Calculated properties

compound	symmetry	system	functional	remark	result
Ti5Sn2	C2/m	-	HSEsol	-	mean density of states in a window of roughly ±0.4 eV centred on EF 0.688 states/eV per atom
ZrFe	Pm-3m	-	r2SCAN	-	mean density of states in a window of roughly ±0.4 eV centred on EF 0.568 states/eV per atom
Ti5Zn2Ga5	C2/m	Ta substituting for Ti (next to 6 Ga, 2 Ti and 4 Zn), 6.67% Ta	r2SCAN	-	mean density of states in a window of roughly ±0.4 eV centred on EF 0.534 states/eV per atom
Ca6VO8	Fm-3m	yttrium incorporated on the calcium sublattice, sublattice concentration 1/12	PBEsol	doubtful: the average over energy may be far from the value at the Fermi level itself, and can even change the other way	mean density of states in a window of roughly ±0.4 eV centred on EF 0.257 states/eV per atom
Zr5InPb3	P63/mcm	-	PBEsol	-	mean density of states in a window of roughly ±0.4 eV centred on EF 0.685 states/eV per atom
TiNbSe	P4/nmm	Br substituting for Se, 1 in 8	r²SCAN+D3(BJ)	-	mean density of states in a window of roughly ±0.4 eV centred on EF 0.573 states/eV per atom
Sr2Ni4SnAs3	P-4m2	-	HSE12s	-	mean density of states in a window of roughly ±0.4 eV centred on EF 0.422 states/eV per atom
Ba2As	I4/mmm	P substituting for As, 1 in 10	LDA	-	mean density of states in a window of roughly ±0.4 eV centred on EF 0.614 states/eV per atom
Co4NiCu	P-6	neutral copper vacancy, 36-atom simulation cell	r²SCAN+rVV10	-	mean density of states in a window of roughly ±0.4 eV centred on EF 0.809 states/eV per atom; degree of spin polarisation around EF -65.15 %; maximum local spin moment 2.015 Bohr magnetons
orthorhombic SrCuO2	-	tin incorporated on the copper sublattice, sublattice concentration 1/8	r2SCAN	-	mean density of states in a window of roughly ±0.4 eV centred on EF 0.231 states/eV per atom
In3N2As	P3m1	phosphorus incorporated on the nitrogen sublattice (site 1 of 2), sublattice concentration 1/8	r²SCAN+D3(BJ)-ATM	-	mean density of states in a window of roughly ±0.4 eV centred on EF 0.121 states/eV per atom
Y3GaN	R-3m	aluminum incorporated on the gallium sublattice, sublattice concentration 1/7	r2SCAN	-	mean density of states in a window of roughly ±0.4 eV centred on EF 0.367 states/eV per atom